DFT results

Calculations on CF$_2$ on the Si(100)-(2×1):Cl surface, one Cl on every dimer atom (coverage 0.85 per nm², reacted: its C on 2 Si, inserted into a surface bond, and in the surface 1 Si-Si bond opened) with r2SCAN+rVV10 (remark: not checked against measurements; other products may be lower) yield a reactive adsorption energy E$_{ads}$ vs. gas-phase adsorbate (more negative = stronger binding) of -2.28 eV.
With r2SCAN+rVV10, we obtain for HfF4 adsorbed on TiN(111), with a full layer of O in the places of the next N (coverage 1.08 per nm², reacted: split into HfF3 (on O and Ti) and F (on Ti), 1 Hf-F bond opened) (remark: not checked against measurements; an idealized termination; other products may be lower) a reactive adsorption energy E$_{ads}$ vs. gas-phase adsorbate (more negative = stronger binding) of -1.79 eV.